* Si(100)-(2×1):H with H–Si–Si–H dimers, F atom (in FN; bonded to N) of reacted NF3 (split into FN (on Si) and 2 × F (on Si)), surface concentration Γ = 0.85 nm⁻²: r²SCAN on r²SCAN+rVV10 geometries (remark: other products may be lower) Bader charge of F (ground state) -0.38 e
* hydroxylated (-111) surface of monoclinic HfO2 with 2.3 terminal and 2.3 bridging OH groups per nm², F atom (in F5W; bonded to W; F-W 1.85 Å) of the adsorbed product of the step O-H* + WF6 → O-WF5* + HF, surface concentration Γ = 0.76 nm⁻²: r²SCAN on r²SCAN+rVV10 geometries (remark: the product may have lower forms) Bader charge of F (ground state) -0.59 e, Bader charge of F (with the core hole, counting its charge) 0.06 e, adsorbate's gain of Bader electrons with the core hole (which overstates the charge transfer) 0.34
* amorphous Al2O3 surface at a coverage of 7.2 F atoms per nm², F atom (bonded to C; one of 2 alike) of intact adsorbed CHF3, surface concentration Γ = 0.90 nm⁻²: r²SCAN on r²SCAN+rVV10 geometries (remark: one small patch, and a learned potential made the glass; the surface is metastable, as it has a lower form) Bader charge of F (ground state) -0.65 e, Bader charge of F (with the core hole, counting its charge) 0.09 e, adsorbate's gain of Bader electrons with the core hole (which overstates the charge transfer) 0.06
* amorphous SiO2 surface at a coverage of 4.1 F atoms per nm², surface F atom (bonded to Si, and to Hf of the adsorbate; 0.5 Å below the adsorbate-free surface's top heavy atom) beside intact adsorbed HfCl4, surface concentration Γ = 0.69 nm⁻²: r²SCAN on r²SCAN+rVV10 geometries (remark: one small patch, and a learned potential made the glass; the surface is metastable, as it has a lower form) Bader charge of F (ground state) -0.85 e, Bader charge of F (with the core hole, counting its charge) -0.03 e